DFT results

1. cubic perovskite CsMgF₃, Mg-site In (In_{Mg}), 12.5% In: GGA-PBE net magnetic moment of the simulation cell (spin only) 0.999 μ_B, highest spin magnetic moment among all atomic sites 0.479 μ_B
2. SnSi₂CGe₂(100) [Imm2], 7.2 Å film: GGA-PBEsol γ_surf 0.8 J m-2
3. orthorhombic TiNiSi [Pnma], Si-site Ga (Ga_{Si}), 25% Ga: GGA-PBEsol unit-cell parameter a 6.121 Å, cell length b 3.639 Å, c-axis lattice parameter 7.016 Å, average of the 9 shortest interatomic distances from the doping site 2.508 Å, volume change per atom 1.718 %
4. thortveitite-type In2Ge2O7 [C2/m], (110) surface, 16.0 Å film: optB88-vdW (remark: doubtful: it includes the strain energy of another functional's geometry) γ_surf 1.0 J m-2
5. Si2GeC [P-4m2]: PET-OMat-S (machine-learned potential) incompressibility 113 GPa
6. Ga₆Se₅S, two-dimensional structure: PW91 (remark: doubtful) electron affinity (EA) 3.8 eV
7. Li4SiGeO6 [Cm], (010) surface, 4.7 Å film: GGA-PBEsol γ_surf 0.6 J m-2
8. VMoCo₂Si₂ [P4̄m2]: PW91 (remark: doubtful) average DOS within approximately ±0.4 eV of the Fermi level 0.734 states/eV per atom
9. ordered Zn₀.₂₅Cd₀.₇₅O [Pm3̄m]: GGA-PBE (remark: doubtful: the cell and its end members may not have kept one structure) energy of mixing ΔE_mix (reference states: CdO and ZnO, both in space group Fm3̄m) 65.80 meV/atom
10. FeSi-type RuGe(001), 9.8 Å film: GGA-PBE mean nearest-neighbour distance 2.479 Å, z_max − z_min of the slab's atomic positions 8.180 Å, minimum nearest-neighbour distance 2.455 Å
11. Sn₄S₃Se₃Te₂ [Pm]: MACE-MPA-0 (machine-learned potential) (remark: doubtful: it relaxed to a cell whose proportions differ from the given one's by over 8%) V/N 30 Å^3/atom
12. LiZn, film, in (111) orientation,, about 14 Å thick: GGA-PBE average DOS within approximately ±0.2 eV of the Fermi level 0.339 states/eV per atom
13. InGaAl₃As₅(100) [Imm2], 8.1 Å film: GGA-PBEsol mean nearest-neighbour distance 2.460 Å, z_max − z_min of the slab's atomic positions 6.774 Å, minimum nearest-neighbour distance 2.423 Å
14. Ba₄In₂S₅Te₂ [P4/mbm], neutral S antisite on the Te site (S_{Te}), 26-atom cell, from the pure elements: GGA-PBE ΔEf -0.3 eV
15. HfSi, film, in (100) orientation,, about 10 Å thick, with Zr for the outermost Hf: GGA-PBEsol theoretical band gap 0.0 eV
16. LaNi₂P₂(100) [I4/mmm], 7.9 Å film: r2SCAN+rVV10 E_vac − EF 3.9 eV
17. YNbO₄(001) [P2/c], 10.5 Å film: r²SCAN mean nearest-neighbour distance 1.944 Å, z_max − z_min of the slab's atomic positions 9.945 Å, minimum nearest-neighbour distance 1.831 Å
18. Nb₃As₃IBr₂ [Cm]: GGA-PBE V/N 24 Å^3/atom
19. MoSi₄C₅ [P3m1], neutral C antisite on the Si site (C_{Si}) (site 2 of 4), 40-atom cell, from the pure elements: MACE-MPA-0 (machine-learned potential) ΔEf 3.9 eV
20. rock salt BaO(001) [Fm3̄m], 16.8 Å film: rigid-ion Morse (force field) γ_surf 0.6 J m-2
21. ordered W₀.₅Mo₀.₅O₃ [Pm]: rVV10 enthalpy of formation -2.2 eV/atom
22. Na₂SO₄-V, O-site N (N_{O}), 1 in 16: PW91 net magnetic moment of the simulation cell (spin only) 1 μ_B, highest spin magnetic moment among all atomic sites 0.501 μ_B
23. Cd₂HgZn₃Se₃Te₃ [P31m]: PET-OMAD-S+D3(BJ) (machine-learned potential) V/N 27 Å^3/atom
24. ordered In₀.₅Al₁.₅O₃ [R3], Al-site Zn (Zn_{Al}) (site 1 of 3), 1 in 12: GGA-PBE theoretical largest eigenvalue gap in the neighborhood of the Fermi level 3.094 eV, theoretical energy of the lowest unoccupied state relative to the highest occupied state 0.000 eV
25. Ge₂Si₃C₃Sn₂ [P3m1], C-site P (P_{C}) (site 1 of 3), 1 in 9: GGA-PBEsol energy of substitution -0.2 eV
26. Si3GeO8 [P-4m2]: revPBE+D3(BJ) theoretical band gap 4.8 eV
27. IrRh₂Co₉ [P6̄2m]: revPBE (remark: doubtful: it includes the strain energy of another functional's geometry) energy of mixing ΔE_mix (reference states: IrCo₃ and RhCo₃, both in space group P6̄m2) -2.863 meV/atom
28. Zn₄Si₃GeN₈ [P1], N-site C (C_{N}) (site 6 of 8), 1 in 16: r²SCAN energy of substitution 3.7 eV
29. Ni2GeSi [Pmc21]: SevenNet-0 (machine-learned potential) softest optical mode frequency at q = 0 (negative if unstable) 89.66 1/cm
30. PtS2, neutral S vacancy in a sheet, under +2% of biaxial strain in its plane, 36-atom cell: HSE (remark: doubtful) electron affinity (EA) 4.9 eV
31. SnPbSTe [R3m], Te-site Cl (Cl_{Te}), 7.69% Cl: GGA-PBE unit-cell parameter a 4.390 Å, c-axis lattice parameter 21.55 Å, average of the 6 shortest interatomic distances from the doping site 3.271 Å, volume change per atom -0.309 %
32. Fe2P-type Pt₂Ge(101̄0), 5.9 Å film: GGA-PBE mean nearest-neighbour distance 2.478 Å, z_max − z_min of the slab's atomic positions 4.118 Å, minimum nearest-neighbour distance 2.463 Å